Calculated properties

Ta2Rh2GaSb (I-42d) by r²SCAN (remark: signs depend on the cell's orientation) → piezoelectric strain coefficient (d14) 3.5 pC/N, piezoelectric strain coefficient (d36) 3.9 pC/N
As2Te5 (C2/m, #12) by r2SCAN+rVV10 → mean phonon frequency 103 cm-1, Debye temperature of the mean phonon frequency 197 K, widest phonon gap 0 cm-1, zero point energy 19.1 meV/atom, isochoric specific heat at 298 K 0.216 J/(g K)
Sr2Sb2O5 (Pnma, #62), 300 K by r²SCAN → lattice thermal conductivity 3.0 W/(m K), isotopically pure lattice thermal conductivity 3.0 W/(m K), lattice thermal conductivity in 100 nm grains 2.0 W/(m K), lattice thermal diffusivity 1.6 mm²/s, isochoric heat capacity 1.89 MJ/(m³ K), heat capacity weighted anharmonic linewidth percent of frequency 2.6
Mn2Mo3O8 (P63mc) by r2SCAN+U and HSE06 → strongest infrared line 426 cm-1, strongest infrared line's intensity 1830 km/mol, total infrared intensity 9944 km/mol, highest polar longitudinal frequency 829 cm-1
marcasite-type osmium diphosphide by r²SCAN → rms displacement at 298 K (Os, a) 0.045 Å, rms displacement at 298 K (Os, b) 0.043 Å, rms displacement at 298 K (Os, c) 0.042 Å, rms displacement at 298 K (P, a) 0.051 Å, rms displacement at 298 K (P, b) 0.053 Å, rms displacement at 298 K (P, c) 0.058 Å
Nd4MgIr (F-43m, #216) by r²SCAN → root mean square Fermi speed 0.20 ×10⁶ m/s, coupling weighted logarithmic mean phonon energy 8.1 meV, coupling weighted root mean square phonon energy 10 meV, lambda times mean square phonon energy 54 meV², phonon energy below which half of lambda lies 8.0 meV, highest phonon energy 31 meV
Na6WO6 (R-3) by r²SCAN → mean on site force constant (Na) 77 N/m, mean on site force constant (W) 575 N/m, mean on site force constant (O) 187 N/m
Y3Bi5O12 (I-43m, #217) by r²SCAN → electronic permittivity 4.86, ionic permittivity 13.3, refractive index 2.20, birefringence 0.000, reflectance below the gap 0.141, electronic polarisability 44.5 Å³ per formula unit